Relaxed structures from a DFT study of interstitial C at the (011) twin boundary in C54 TiSi2

They can include metastable forms and reference structures, such as a clean host or a free molecule. Learned potentials proposed many of the starting structures, and made any amorphous part.

A slab (128 Si and 64 Ti atoms), relaxed in r2SCAN with the first 40 atoms held:
192
Lattice="9.5577 5.9227 0 -9.5577 5.9227 0 0 0 36.36" pbc="T T F"
Si 0.636 0.672 14.702
Si -5.349 3.63 14.705
Si -0.57 3.63 14.705
Si 4.209 3.63 14.705
Si -4.143 6.595 14.702
Si 0.636 6.595 14.702
Si 5.415 6.595 14.702
Si -0.57 9.553 14.705
Si -2.964 2.669 15.547
Si 1.815 2.669 15.547
Si -6.527 5.633 15.548
Si -1.748 5.633 15.548
Si 3.031 5.633 15.548
Si 7.81 5.633 15.548
Si -2.964 8.592 15.547
Si 1.815 8.592 15.547
Ti -0.604 1.732 16.701
Ti -4.108 4.691 16.7
Ti 0.671 4.692 16.7
Ti 5.45 4.691 16.7
Ti -5.383 7.656 16.701
Ti -0.604 7.655 16.701
Ti 4.175 7.655 16.701
Ti 0.671 10.614 16.7
Si -2.963 2.673 17.856
Si 1.816 2.673 17.856
Si -6.526 5.635 17.856
Si -1.747 5.635 17.856
Si 3.032 5.635 17.856
Si 7.811 5.635 17.856
Si -2.963 8.596 17.856
Si 1.816 8.596 17.856
Si 0.637 0.671 18.694
Si -5.348 3.632 18.695
Si -0.569 3.632 18.695
Si 4.21 3.632 18.695
Si -4.142 6.594 18.694
Si 0.637 6.594 18.694
Si 5.416 6.594 18.694
Si -0.569 9.555 18.695
Si -0.213 3.077 6.499
Si 4.566 3.078 6.499
Si -0.212 9 6.499
Si 4.566 9 6.499
Si -5.43 5.34 6.907
Si -0.651 5.34 6.906
Si 4.128 5.34 6.907
Si -0.651 11.262 6.906
Ti -2.951 4.286 7.747
Ti 1.828 4.286 7.747
Ti 6.607 4.286 7.747
Ti 1.828 10.209 7.747
Ti -1.768 1.413 7.801
Ti -6.546 7.336 7.801
Ti -1.768 7.336 7.801
Ti 3.011 7.336 7.801
Si -8.889 6.335 8.734
Si -4.111 6.335 8.734
Si 0.668 6.335 8.734
Si 5.447 6.335 8.734
Si -5.333 3.397 8.818
Si -0.554 3.397 8.818
Si 4.225 3.397 8.818
Si -0.554 9.319 8.818
Si -2.967 2.441 9.727
Si 1.812 2.441 9.727
Si -6.502 5.354 9.726
Si -1.723 5.354 9.726
Si 3.056 5.354 9.726
Si 7.835 5.354 9.726
Si -2.966 8.363 9.727
Si 1.812 8.363 9.727
Ti -0.564 1.477 10.703
Ti -4.131 4.471 10.728
Ti 0.648 4.471 10.728
Ti 5.427 4.471 10.728
Ti -5.343 7.4 10.704
Ti -0.564 7.4 10.703
Ti 4.215 7.4 10.704
Ti 0.648 10.394 10.728
Si -1.752 3.527 11.686
Si 3.026 3.527 11.686
Si -7.726 6.507 11.668
Si -2.947 6.507 11.668
Si 1.831 6.507 11.668
Si 6.61 6.507 11.668
Si -1.752 9.45 11.686
Si 3.026 9.45 11.686
Si 0.622 2.517 12.719
Si -5.333 5.48 12.723
Si -0.554 5.481 12.723
Si 4.224 5.481 12.723
Si -4.157 8.44 12.719
Si 0.621 8.44 12.719
Si 5.401 8.44 12.719
Si -0.554 11.403 12.723
Ti -1.749 1.593 13.671
Ti -2.965 4.554 13.672
Ti 1.814 4.554 13.672
Ti 6.593 4.554 13.672
Ti -6.528 7.516 13.67
Ti -1.749 7.516 13.671
Ti 3.03 7.516 13.67
Ti 1.814 10.476 13.672
Ti -1.744 1.595 19.73
Ti -2.966 4.557 19.727
Ti 1.814 4.556 19.728
Ti 6.591 4.555 19.727
Ti -6.523 7.518 19.729
Ti -1.745 7.517 19.728
Ti 3.033 7.519 19.73
Ti 1.813 10.478 19.728
Si 0.625 2.529 20.684
Si -5.333 5.488 20.682
Si -0.555 5.489 20.682
Si 4.223 5.489 20.683
Si -4.156 8.448 20.683
Si 0.622 8.45 20.683
Si 5.402 8.453 20.681
Si -0.557 11.408 20.68
Si -1.756 3.543 21.724
Si 3.024 3.539 21.724
Si -7.737 6.494 21.72
Si -2.954 6.499 21.725
Si 1.824 6.506 21.727
Si 6.597 6.496 21.721
Si -1.756 9.458 21.724
Si 3.021 9.467 21.729
Ti -0.566 1.493 22.671
Ti -4.153 4.466 22.688
Ti 0.63 4.466 22.68
Ti 5.407 4.454 22.679
Ti -5.343 7.417 22.684
Ti -0.558 7.42 22.686
Ti 4.215 7.42 22.674
Ti 0.628 10.378 22.676
Si -2.963 2.422 23.626
Si 1.822 2.422 23.633
Si -6.547 5.38 23.648
Si -1.754 5.384 23.641
Si 3.025 5.384 23.636
Si 7.803 5.37 23.627
Si -2.954 8.338 23.64
Si 1.828 8.345 23.641
Si 0.633 0.448 24.654
Si -5.349 3.431 24.672
Si -0.548 3.419 24.664
Si 4.221 3.435 24.683
Si -4.156 6.384 24.689
Si 0.636 6.383 24.68
Si 5.405 6.371 24.662
Si -0.549 9.357 24.691
Ti -1.75 1.396 25.599
Ti -2.955 4.347 25.646
Ti 1.837 4.342 25.638
Ti 6.605 4.344 25.641
Ti -6.524 7.32 25.626
Ti -1.734 7.329 25.639
Ti 3.025 7.343 25.652
Ti 1.823 10.284 25.695
Si 0.672 2.292 26.566
Si -0.542 5.289 26.635
Si 4.195 5.311 26.644
Si -4.131 8.244 26.623
Si 5.416 8.218 26.581
Si -0.569 11.227 26.607
Si -5.385 5.32 26.708
Si 0.644 8.24 26.713
Si 1.817 6.243 27.545
Si -2.972 6.26 27.499
Si 6.598 6.259 27.535
Si -1.715 3.279 27.553
Si 3.06 3.276 27.617
Si -7.728 6.306 27.645
Si -1.723 9.194 27.632
Si 3.019 9.252 27.69
Ti -4.06 4.156 28.518
Ti -0.528 1.319 28.571
Ti 0.684 4.152 28.576
Ti 5.437 4.263 28.55
Ti 4.193 7.241 28.585
Ti 0.535 10.26 28.608
Ti -0.605 7.101 28.698
Ti -5.223 7.234 28.678
Si 2.013 2.019 29.483
Si -2.895 2.072 29.541
Si 1.666 8.24 29.512
Si 7.413 5.599 29.675
Si -2.759 8.427 29.678
Si -1.627 4.171 29.776
Si 2.155 5.982 29.846
Si -3.057 6.117 29.862

A slab (128 Si and 64 Ti atoms), relaxed in r2SCAN with the first 40 atoms held:
192
Lattice="9.5577 5.9227 0 -9.5577 5.9227 0 0 0 36.36" pbc="T T F"
Si 0.636 0.672 14.702
Si -5.349 3.63 14.705
Si -0.57 3.63 14.705
Si 4.209 3.63 14.705
Si -4.143 6.595 14.702
Si 0.636 6.595 14.702
Si 5.415 6.595 14.702
Si -0.57 9.553 14.705
Si -2.964 2.669 15.547
Si 1.815 2.669 15.547
Si -6.527 5.633 15.548
Si -1.748 5.633 15.548
Si 3.031 5.633 15.548
Si 7.81 5.633 15.548
Si -2.964 8.592 15.547
Si 1.815 8.592 15.547
Ti -0.604 1.732 16.701
Ti -4.108 4.691 16.7
Ti 0.671 4.692 16.7
Ti 5.45 4.691 16.7
Ti -5.383 7.656 16.701
Ti -0.604 7.655 16.701
Ti 4.175 7.655 16.701
Ti 0.671 10.614 16.7
Si -2.963 2.673 17.856
Si 1.816 2.673 17.856
Si -6.526 5.635 17.856
Si -1.747 5.635 17.856
Si 3.032 5.635 17.856
Si 7.811 5.635 17.856
Si -2.963 8.596 17.856
Si 1.816 8.596 17.856
Si 0.637 0.671 18.694
Si -5.348 3.632 18.695
Si -0.569 3.632 18.695
Si 4.21 3.632 18.695
Si -4.142 6.594 18.694
Si 0.637 6.594 18.694
Si 5.416 6.594 18.694
Si -0.569 9.555 18.695
Si -0.212 3.076 6.499
Si 4.565 3.077 6.499
Si -0.216 9.002 6.498
Si 4.565 9 6.499
Si -5.43 5.339 6.907
Si -0.651 5.339 6.906
Si 4.129 5.339 6.905
Si -0.651 11.264 6.906
Ti -2.95 4.286 7.747
Ti 1.829 4.286 7.746
Ti 6.607 4.285 7.747
Ti 1.828 10.208 7.746
Ti -1.768 1.413 7.801
Ti -6.546 7.335 7.802
Ti -1.766 7.335 7.802
Ti 3.012 7.335 7.801
Si -8.89 6.335 8.734
Si -4.11 6.335 8.734
Si 0.669 6.334 8.735
Si 5.447 6.334 8.735
Si -5.333 3.396 8.818
Si -0.553 3.396 8.818
Si 4.224 3.397 8.818
Si -0.553 9.319 8.818
Si -2.967 2.44 9.728
Si 1.813 2.441 9.727
Si -6.502 5.353 9.726
Si -1.723 5.353 9.726
Si 3.055 5.354 9.727
Si 7.835 5.354 9.725
Si -2.967 8.363 9.727
Si 1.812 8.363 9.727
Ti -0.564 1.477 10.704
Ti -4.131 4.47 10.729
Ti 0.648 4.471 10.729
Ti 5.426 4.471 10.728
Ti -5.343 7.4 10.703
Ti -0.564 7.4 10.703
Ti 4.215 7.4 10.703
Ti 0.648 10.393 10.728
Si -1.753 3.527 11.686
Si 3.026 3.526 11.686
Si -7.726 6.507 11.669
Si -2.948 6.507 11.668
Si 1.831 6.508 11.668
Si 6.61 6.507 11.669
Si -1.753 9.45 11.686
Si 3.026 9.449 11.686
Si 0.622 2.517 12.719
Si -5.333 5.48 12.723
Si -0.554 5.48 12.723
Si 4.225 5.48 12.724
Si -4.157 8.44 12.718
Si 0.621 8.44 12.719
Si 5.4 8.44 12.719
Si -0.554 11.403 12.723
Ti -1.749 1.593 13.67
Ti -2.965 4.553 13.672
Ti 1.814 4.554 13.672
Ti 6.593 4.553 13.672
Ti -6.528 7.515 13.67
Ti -1.749 7.516 13.67
Ti 3.03 7.516 13.671
Ti 1.814 10.476 13.672
Ti -1.744 1.595 19.729
Ti -2.966 4.557 19.727
Ti 1.812 4.556 19.727
Ti 6.591 4.556 19.727
Ti -6.523 7.518 19.729
Ti -1.744 7.518 19.729
Ti 3.035 7.518 19.729
Ti 1.812 10.479 19.727
Si 0.624 2.529 20.683
Si -5.334 5.488 20.682
Si -0.555 5.488 20.682
Si 4.223 5.488 20.682
Si -4.155 8.452 20.683
Si 0.624 8.452 20.683
Si 5.403 8.452 20.683
Si -0.555 11.41 20.682
Si -1.756 3.54 21.724
Si 3.023 3.54 21.724
Si -7.737 6.497 21.721
Si -2.958 6.497 21.721
Si 1.821 6.497 21.721
Si 6.6 6.497 21.721
Si -1.756 9.463 21.724
Si 3.023 9.463 21.724
Ti -0.562 1.498 22.678
Ti -4.153 4.46 22.681
Ti 0.626 4.46 22.681
Ti 5.405 4.46 22.681
Ti -5.341 7.42 22.678
Ti -0.562 7.42 22.678
Ti 4.217 7.42 22.678
Ti 0.626 10.383 22.681
Si -2.954 2.422 23.634
Si 1.825 2.422 23.634
Si -6.538 5.382 23.639
Si -1.76 5.382 23.639
Si 3.019 5.382 23.639
Si 7.798 5.382 23.639
Si -2.954 8.345 23.634
Si 1.825 8.345 23.634
Si 0.633 0.456 24.667
Si -5.336 3.437 24.684
Si -0.557 3.437 24.684
Si 4.222 3.437 24.684
Si -4.146 6.379 24.668
Si 0.633 6.379 24.667
Si 5.412 6.379 24.667
Si -0.557 9.359 24.684
Ti -1.743 1.409 25.63
Ti -6.522 7.332 25.63
Ti -1.743 7.332 25.63
Ti 3.036 7.332 25.63
Ti -2.955 4.339 25.654
Ti 1.823 4.339 25.654
Ti 6.602 4.339 25.654
Ti 1.823 10.262 25.654
Si 0.664 2.294 26.633
Si -5.355 5.304 26.632
Si -0.576 5.305 26.633
Si 4.202 5.304 26.632
Si -4.114 8.217 26.633
Si 0.664 8.217 26.633
Si 5.443 8.217 26.633
Si -0.576 11.227 26.632
Si -7.724 6.259 27.54
Si -2.945 6.259 27.54
Si 1.834 6.259 27.54
Si 6.613 6.259 27.54
Si -1.722 3.275 27.624
Si 3.057 3.275 27.624
Si -1.722 9.198 27.624
Si 3.057 9.198 27.624
Ti -0.565 1.225 28.611
Ti -4.159 4.274 28.557
Ti 0.621 4.274 28.557
Ti 5.399 4.274 28.557
Ti -5.343 7.148 28.611
Ti -0.564 7.148 28.611
Ti 4.214 7.148 28.611
Ti 0.62 10.197 28.557
Si -3.042 2.277 29.451
Si 1.737 2.276 29.451
Si -3.042 8.2 29.451
Si 1.737 8.2 29.451
Si -7.383 5.938 29.859
Si -2.606 5.939 29.86
Si 2.173 5.939 29.86
Si 6.952 5.939 29.86
